- N on Ge's site with added H near the interface of pseudomorphic Si0.5Ge0.5 on Si(001), 3.1 Å into the Si0.5Ge0.5 from interface 1: r²SCAN (remark: one site in one model; the passivant doesn't stay bonded at the defect; not checked against measurements) binding energy (positive if bound) relative to interstitial H 8.1 Å into the Si0.5Ge0.5 (Fermi level at the VBM of Si0.5Ge0.5) 1.80 eV, binding energy (positive if bound) relative to interstitial H 8.1 Å into the Si0.5Ge0.5 (Fermi level at mid-gap of Si0.5Ge0.5) 1.62 eV